DFT results

- SnGaSiN3 (Cc): DFT-r2SCAN energy at which optical absorption first reaches 10 per micrometre 2.678 eV, spectral reflectance at 589 nm 24.40 %, RI at 589 nm 2.952, extinction coefficient k at 589 nm 0.000, RI at 193 nm 2.240, extinction coefficient k at 193 nm 1.351
- AgBaPO4 (P-42_1m): B3LYP energy at which optical absorption first reaches 10 per micrometre 6.596 eV, spectral reflectance at 589 nm 5.807 %, RI at 589 nm 1.635, extinction coefficient k at 589 nm 0.000, RI at 193 nm 1.872, extinction coefficient k at 193 nm 0.102
- Hg2ZnSeTe2 (P3m1), at 4 GPa: TASK energy at which optical absorption first reaches 10 per micrometre 2.008 eV, spectral reflectance at 589 nm 30.01 %, RI at 589 nm 3.306, RI at 193 nm 2.098, extinction coefficient k at 193 nm 1.912
- Zn2BeCdS4 (I-42m): HLE16 energy at which optical absorption first reaches 10 per micrometre 4.626 eV, spectral reflectance at 589 nm 14.31 %, RI at 589 nm 2.217, extinction coefficient k at 589 nm 0.000, RI at 193 nm 2.609, extinction coefficient k at 193 nm 1.404
- Ga2SiSe (I-42d), +3% shear, axes [100] and [001]: DFT-HSE06 energy at which optical absorption first reaches 10 per micrometre 2.505 eV, spectral reflectance at 589 nm 33.30 %, RI at 589 nm 3.721, extinction coefficient k at 589 nm 0.167, RI at 193 nm 1.782, extinction coefficient k at 193 nm 2.661
- GaBr2 (C2/m), at 3 GPa: evGW0@PBEsol energy at which optical absorption first reaches 10 per micrometre 4.704 eV, spectral reflectance at 589 nm 12.35 %, RI at 589 nm 2.084, extinction coefficient k at 589 nm 0.000, RI at 193 nm 2.408, extinction coefficient k at 193 nm 0.824
- CaSrS4 (P4/nbm): HSE12s energy at which optical absorption first reaches 10 per micrometre 3.748 eV, spectral reflectance at 589 nm 16.98 %, RI at 589 nm 2.402, extinction coefficient k at 589 nm 0.000, RI at 193 nm 2.130, extinction coefficient k at 193 nm 1.772
- BaGe3Te4 (Pm): WC energy at which optical absorption first reaches 10 per micrometre 1.069 eV, spectral reflectance at 589 nm 47.95 %, RI at 589 nm 4.272, extinction coefficient k at 589 nm 2.245, RI at 193 nm 1.113, extinction coefficient k at 193 nm 1.868
- KAlSe2 (I4/mcm), -1.2% biaxial strain in the (001) plane: DFT-HSE06 energy at which optical absorption first reaches 10 per micrometre 4.721 eV, spectral reflectance at 589 nm 14.27 %, RI at 589 nm 2.214, extinction coefficient k at 589 nm 0.000, RI at 193 nm 2.547, extinction coefficient k at 193 nm 1.544
- TaLaSr2O6 (R-3): DFT-r2SCAN energy at which optical absorption first reaches 10 per micrometre 4.938 eV, spectral reflectance at 589 nm 12.51 %, RI at 589 nm 2.094, extinction coefficient k at 589 nm 0.000, RI at 193 nm 2.304, extinction coefficient k at 193 nm 1.151
- wurtzite-derived Mg2PN3, ε_[001] = +1.5%, uniaxial: DFT-HSE06 energy at which optical absorption first reaches 10 per micrometre 6.436 eV, spectral reflectance at 589 nm 10.23 %, RI at 589 nm 1.940, extinction coefficient k at 589 nm 0.000, RI at 193 nm 2.523, extinction coefficient k at 193 nm 0.145
- Sc6TeO12 (R-3), external pressure of 4 GPa: DFT-r2SCAN energy at which optical absorption first reaches 10 per micrometre 5.285 eV, spectral reflectance at 589 nm 12.97 %, RI at 589 nm 2.126, extinction coefficient k at 589 nm 0.000, RI at 193 nm 2.788, extinction coefficient k at 193 nm 0.899
- BiSeI (bismuth selenide iodide) (P2_1/m): MVS energy at which optical absorption first reaches 10 per micrometre 2.948 eV, spectral reflectance at 589 nm 25.84 %, RI at 589 nm 3.067, extinction coefficient k at 589 nm 0.000, RI at 193 nm 0.890, extinction coefficient k at 193 nm 1.782
- Zn2PbSrO2S2 (P3m1), ε_[11-20] = -2.4%, uniaxial: r²SCAN+rVV10 energy at which optical absorption first reaches 10 per micrometre 3.369 eV, spectral reflectance at 589 nm 19.45 %, RI at 589 nm 2.578, extinction coefficient k at 589 nm 0.000, RI at 193 nm 2.288, extinction coefficient k at 193 nm 1.371
- LaLi3As2 (P-3m1): WC energy at which optical absorption first reaches 10 per micrometre 1.137 eV, spectral reflectance at 589 nm 40.44 %, RI at 589 nm 3.846, extinction coefficient k at 589 nm 1.531, RI at 193 nm 1.052, extinction coefficient k at 193 nm 2.200
- HfLu2MgO6 (R3): DFT-r2SCAN energy at which optical absorption first reaches 10 per micrometre 5.696 eV, spectral reflectance at 589 nm 11.42 %, RI at 589 nm 2.021, extinction coefficient k at 589 nm 0.000, RI at 193 nm 2.772, extinction coefficient k at 193 nm 0.775
- Mg3CrO6 (R3): DFT-r2SCAN energy at which optical absorption first reaches 10 per micrometre 1.141 eV, RI at 589 nm 3.061, RI at 193 nm 1.085
- Zr3HfO8 (I-42m), +0.75% biaxial strain parallel to (100): DFT-r2SCAN energy at which optical absorption first reaches 10 per micrometre 5.037 eV, spectral reflectance at 589 nm 15.17 %, RI at 589 nm 2.276, extinction coefficient k at 589 nm 0.000, RI at 193 nm 2.975, extinction coefficient k at 193 nm 1.006
- In3SrBa2Ge3H3 (R3): DFT-PBEsol energy at which optical absorption first reaches 10 per micrometre 1.201 eV, spectral reflectance at 589 nm 50.81 %, RI at 589 nm 4.573, extinction coefficient k at 589 nm 2.475, RI at 193 nm 0.792, extinction coefficient k at 193 nm 1.736
- alpha-tellurium(IV) oxide: SCAN energy at which optical absorption first reaches 10 per micrometre 3.755 eV, spectral reflectance at 589 nm 16.79 %, RI at 589 nm 2.389, extinction coefficient k at 589 nm 0.000, RI at 193 nm 1.897, extinction coefficient k at 193 nm 1.398; vs experiment: refractive index = 2.26 (at 633 nm)
- Pb2BaTe3 (P-3m1), -0.5% biaxial strain parallel to (0001): DFT-r2SCAN energy at which optical absorption first reaches 10 per micrometre 2.176 eV, spectral reflectance at 589 nm 43.61 %, RI at 589 nm 4.872, extinction coefficient k at 589 nm 0.275, RI at 193 nm 1.120, extinction coefficient k at 193 nm 1.141
- Bi2SiN2O2 (P-3m1): SCAN energy at which optical absorption first reaches 10 per micrometre 2.466 eV, spectral reflectance at 589 nm 24.95 %, RI at 589 nm 2.967, extinction coefficient k at 589 nm 0.275, RI at 193 nm 1.864, extinction coefficient k at 193 nm 1.914
- cubic lead zirconium oxide (Pm-3m): SCAN+rVV10 energy at which optical absorption first reaches 10 per micrometre 3.506 eV, spectral reflectance at 589 nm 20.96 %, RI at 589 nm 2.689, extinction coefficient k at 589 nm 0.000, RI at 193 nm 2.410, extinction coefficient k at 193 nm 2.113; vs experiment: PbZrO3 (Pbam): refractive index = 2.18 (at 589 nm, middle principal value)
- rhombohedral BiBa2SbO6, +1% biaxial strain parallel to (0001): DFT-r2SCAN energy at which optical absorption first reaches 10 per micrometre 3.251 eV, spectral reflectance at 589 nm 16.20 %, RI at 589 nm 2.347, extinction coefficient k at 589 nm 0.000, RI at 193 nm 2.141, extinction coefficient k at 193 nm 0.878
- chalcopyrite CuBSe2, -4.5% biaxial strain parallel to (001): SOGGA11 energy at which optical absorption first reaches 10 per micrometre 2.371 eV, spectral reflectance at 589 nm 36.99 %, RI at 589 nm 4.099, extinction coefficient k at 589 nm 0.136, RI at 193 nm 2.431, extinction coefficient k at 193 nm 2.147
- K2NiF4-type dibarium stannate: TASK energy at which optical absorption first reaches 10 per micrometre 5.514 eV, spectral reflectance at 589 nm 9.326 %, RI at 589 nm 1.879, extinction coefficient k at 589 nm 0.000, RI at 193 nm 2.241, extinction coefficient k at 193 nm 0.317
- LiNaGeTeO6 (R3), in the unit cell of NaLiTiTeO6: DFT-r2SCAN energy at which optical absorption first reaches 10 per micrometre 4.412 eV, spectral reflectance at 589 nm 9.161 %, RI at 589 nm 1.868, extinction coefficient k at 589 nm 0.000, RI at 193 nm 1.815, extinction coefficient k at 193 nm 0.131
- SrHfS3 (strontium hafnium sulfide) (R-3): DFT-r2SCAN energy at which optical absorption first reaches 10 per micrometre 3.046 eV, spectral reflectance at 589 nm 20.88 %, RI at 589 nm 2.683, extinction coefficient k at 589 nm 0.000, RI at 193 nm 2.377, extinction coefficient k at 193 nm 1.521
- Sb2S2Se (Immm): DFT-r2SCAN (remark: doubtful) energy at which optical absorption first reaches 10 per micrometre 0.694 eV
- CH6N3O4Re (P-1): r²SCAN+D3(BJ) energy at which optical absorption first reaches 10 per micrometre 4.608 eV, spectral reflectance at 589 nm 10.02 %, RI at 589 nm 1.926, extinction coefficient k at 589 nm 0.000, RI at 193 nm 2.115, extinction coefficient k at 193 nm 0.525
- WSBr4 (P-1): HSE06+D3(BJ) energy at which optical absorption first reaches 10 per micrometre 2.343 eV, spectral reflectance at 589 nm 25.20 %, RI at 589 nm 3.016, extinction coefficient k at 589 nm 0.025, RI at 193 nm 1.780, extinction coefficient k at 193 nm 0.797
- LiNaK4B2P4 (Cm), external pressure of 1 GPa: DFT-PBEsol energy at which optical absorption first reaches 10 per micrometre 2.288 eV, spectral reflectance at 589 nm 28.23 %, RI at 589 nm 3.262, extinction coefficient k at 589 nm 0.133, RI at 193 nm 1.713, extinction coefficient k at 193 nm 1.621